DFT results

Ta5NbW6 (Immm), (001) surface, 13.6 Å film by DFT (LDA) -> electronic DOS in a window of about ±0.2 eV centered on the Fermi energy 0.813 states/eV per atom